Simulation summary

| crystal | symmetry | theory | modulus of elasticity in shear [GPa] | Young's modulus E [GPa] | Poisson coefficient | volumetric mass density [g cm⁻³] | K [GPa] | universal anisotropy factor A_U |
|---|---|---|---|---|---|---|---|---|
| Gd₄RuCd | F-43m, #216 | DFT (r2SCAN) | 24.9 | 65.1 | 0.31 | 8.69 | 56.8 | 0.04 |